outward diffusion of H at the Si-terminated ZrSi2(021) surface, axes c < a < b, the most weakly bound atom of an adsorbed layer of 9.8 H atoms/nm² (6 per cell), with the others left on the surface, from its most stable site 2.58 to 5.16 Å deep to that up to 2.58 Å deep by BEEF-vdW on rescaled rev-vdW-DF2 geometries (remark: not checked against measurements) => overall energy barrier without zero-point correction 0.26 eV
B migration toward the surface in the Si/Ti-terminated C54-TiSi2(131) slab, axes a < b < c, 1.4 B atoms/nm², from its most stable site up to 2.15 Å deep to that on the surface by RPBE on rescaled rev-vdW-DF2 geometries (remark: not checked against measurements; the saddle leads to a state with a displaced host atom) => overall energy barrier without zero-point correction 0.73 eV
amorphous HfOF2 (a-HfOF2), ligand transfer F* + SiCl2(CH3)2 → Cl* + SiFCl(CH3)2, which hands Cl to a top Hf atom (originally bonded to 6 F), 1.39 nm² cell by ωB97M-V//r2SCAN+rVV10 (remark: r2SCAN+rVV10 missed its lab check on barriers; a more strongly bound state lies off this path; one site of one small amorphous model; the barrier may be largely the molecule's release from another site) => overall energy barrier, desorption included (largest energy rise from any state to any later state) 0.99 eV
hydroxylated hexagonal La2O3(0001), with 10.0 OH per nm², etch step *La + *OH + HCl(g) → *La-Cl + H2O(g) (HCl turning OH into H2O), 1.20 nm² cell by rev-vdW-DF2//r2SCAN+rVV10 (remark: not checked against measurements; a higher saddle may lie on the way; includes a rearrangement after desorption; no saddle was found; the surface has many forms, and lower ones may exist; the surface is metastable, as it has a lower form) => overall activation energy (maximum energy rise from any state to any later state, desorption included) 0.31 eV
(101)-oriented α-cristobalite SiO2 with 4.9 single surface silanol groups per square nanometer, etch step (*O)SiF3 + HCl(g) + NH3(g) → *OH + NH3(g) + SiClF3(g) (HCl breaking the last Si-O back bond, with NH3 as the proton's relay; once the site has reacted with 2 HF), 1.63 nm² cell by HSE06-D3(BJ)//r2SCAN+rVV10 with a CCSD(T) cluster correction (remark: r2SCAN+rVV10 missed its lab check on barriers; a better way to the gas may need less; a higher saddle may lie on the way; a proton is already shared or passed in the adsorbed state; the saddle covers only a later part of the step) => overall activation energy (maximum energy rise from any state to any later state, desorption included) 2.45 eV
inward diffusion of C at the Ti(0001) surface, 1.9 C atoms/nm², from its most stable site on the surface to that up to 2.15 Å deep by r2SCAN+rVV10 on rescaled rev-vdW-DF2 geometries (remark: the same calculation in rev-vdW-DF2 missed its lab check; magnetic, but relaxed without spin) => overall energy barrier without zero-point correction 0.18 eV
hydroxylated α-Al2O3(0001) with 15.3 bridging OH/nm², reaction OH* + EtSH → SEt* + H2O (surface group's replacement), 1.37 nm² cell by HSE06-D3(BJ)//r2SCAN+rVV10 (remark: not checked against measurements; a lower path may exist; the path ends above the lowest product, and the step's own rise may be far lower; the product isn't quite the equation's) => overall activation energy, largest rise from any state to a later one, with desorption included 2.97 eV
hydroxylated monoclinic ZrO2(-111) with 4.5 bridging OH/nm², reaction O-H* + (O)2Zr(NMe2)2* → (O)3Zr(NMe2)* + HNMe2 (later ligand exchange; following O-H* + Zr(NMe2)4 → O-Zr(NMe2)3* + HNMe2 and then O-H* + O-Zr(NMe2)3* → (O)2Zr(NMe2)2* + HNMe2; the grafted Zr is bonded to four O of the surface), 1.33 nm² cell by rev-vdW-DF2//r2SCAN+rVV10 (remark: r2SCAN+rVV10 missed its lab check on barriers; may be largely strain; the path ends above the lowest product, and the step's own rise may be far lower) => overall activation energy, largest rise from any state to a later one, with desorption included 1.63 eV
fivefold site on the (01-12) surface of GaF3, ligand transfer F* + SiHCl(CH3)2 → H* + SiFCl(CH3)2, which hands H to a top Ga atom (originally bonded to 5 F), 2.01 nm² cell by r2SCAN+rVV10 (remark: this method missed its lab check on barriers; a lower path may exist; a more strongly bound state lies off this path) => overall energy barrier, desorption included (largest energy rise from any state to any later state) 1.10 eV
diffusion of subsurface O toward the Ru(10-11) surface, the most weakly bound atom of an adsorbed layer of 15.1 O atoms/nm² (10 per cell), with the others left on the surface, from its most stable site up to 2.15 Å deep to that on the surface by RPBE on rescaled rev-vdW-DF2 geometries (remark: not checked against measurements; a lower route may have been missed; the highest saddle may be that of a move along the surface) => overall energy barrier without zero-point correction 1.22 eV
ZnF2(110) + 1 ZnF2 unit, ligand transfer F* + TiCl4 → Cl* + TiFCl3, which hands Cl to the added Zn atom (originally bonded to 5 F), 1.65 nm² cell by ωB97M-V//r2SCAN+rVV10 (remark: r2SCAN+rVV10 missed its lab check on barriers; a higher saddle may lie on the way; a lower path may exist; a more strongly bound state lies off this path; the product has a lower form; the saddle may be that of another motion) => overall energy barrier, desorption included (largest energy rise from any state to any later state) 1.36 eV
LiF(100) slab, ligand transfer F* + Htfac → tfac* + HF (tfac = trifluoroacetylacetonate), which hands tfac to a top Li atom (originally bonded to 5 F), 1.18 nm² cell by ωB97M-V//r2SCAN+rVV10 (remark: r2SCAN+rVV10 missed its lab check on barriers; a higher saddle may lie on the way; a lower path may exist; includes a rearrangement after desorption; the barrier may be largely the molecule's release from another site; the saddle may be that of another motion) => overall energy barrier, desorption included (largest energy rise from any state to any later state) 1.96 eV
hydroxylated rutile SnO2(110) with 4.7 terminal OH and 4.7 μ-OH per nm², reaction O-H* + Ti(NMe2)4 → O-Ti(NMe2)3* + HNMe2 (first ligand exchange), 1.29 nm² cell by r2SCAN+rVV10 (remark: this method missed its lab check on barriers; no saddle was found; sensitive to the slab's thickness; the barrier from the intact adsorbed state is unknown; the path ends above the lowest product, and the step's own rise may be far lower) => overall activation energy, largest rise from any state to a later one, with desorption included 0.81 eV
outward C diffusion at RuAl(110) (Al/Ru termination), 1.3 C atoms/nm², from its most stable site 2.15 to 4.3 Å deep to that up to 2.15 Å deep by rev-vdW-DF2 (remark: not checked against measurements) => overall energy barrier without zero-point correction 1.34 eV, ZPE correction to E_a -0.03 eV, attempt frequency ν_0 (T = 300 °C) 9.7e+12 s⁻¹
aminated monoclinic HfO2(001), with 3.8 bridging NH2 and 3.8 bridging OH per nm², etch step *Hf + *OH + HF(g) + NH3(g) → *Hf-F + H2O(g) + NH3(g) (HF turning OH into H2O, with NH3 as the proton's relay), 1.06 nm² cell by HSE06-D3(BJ)//r2SCAN+rVV10 (remark: not checked against measurements; a higher saddle may lie on the way; other bonds change too; the barrier may be largely the molecule's release from another site; the path doesn't form the gaseous product; the surface is metastable, as it has a lower form) => overall energy barrier, desorption included (largest energy rise from any state to any later state) 1.50 eV
Au(111) with 3.4 F per nm² on its terrace, etch step *AuF + *F → AuF2(g) (the Au is an adatom, and takes F from the terrace), 1.16 nm² cell by r2SCAN+rVV10 (remark: not checked against measurements; the open-shell product is less sure) => overall energy barrier, desorption included (largest energy rise from any state to any later state) 2.70 eV
H/Si0.5Ge0.5(100)-(2×1) with 1 H on every dimer atom, reaction Si-H* + Sn(NMe2)4 → Si-Sn(NMe2)3* + HNMe2 (ligand exchange on a hydrogen-ended surface), 1.22 nm² cell by rev-vdW-DF2//r2SCAN+rVV10 (remark: not checked against measurements; includes a rearrangement after desorption; one random arrangement of the alloy; the saddle may be that of another motion) => overall activation energy, largest rise from any state to a later one, with desorption included 0.38 eV
outward diffusion of F at the Si-terminated TaSi2(10-12) surface, the most weakly bound atom of an adsorbed layer of 4.9 F atoms/nm² (5 per cell), with the others left on the surface, from its most stable site up to 2.15 Å deep to that on the surface by rev-vdW-DF2 (remark: not checked against measurements; a host atom moved far off its site) => overall energy barrier without zero-point correction 0.33 eV, ZPE correction to E_a -0.01 eV, attempt frequency ν_0 (T = 300 °C) 4.9e+12 s⁻¹
Ge(110) with a full layer of H, one on each top Ge atom, etch step (*Ge)GeH3 + H(g) → *Ge• + GeH4(g) (H• breaking the last Ge-Ge back bond; once the site has reacted with 2 H2), 1.36 nm² cell by RPBE//r2SCAN+rVV10 (remark: r2SCAN+rVV10 missed its lab check on barriers; no saddle was found; semilocal DFT tends to lower or remove radicals' barriers) => overall energy barrier, desorption included (largest energy rise from any state to any later state) 0.00 eV